crystal & symmetry & theory & energy of formation [eV/atom] \\
\hline
Ca$_{6}$SiGe$_{5}$ & C2, no. 5 & GAM & -0.25 \\
Sc$_{4}$CAs$_{2}$ & I4/mmm, no. 139 & r²SCAN & -1.14 \\
W$_{2}$RuNi & P4/mmm, no. 123 & RPA@r²SCAN & 0.05 \\
FeNi$_{5}$ & P$\bar{6}$2m, no. 189 & PBEsol & -0.04 \\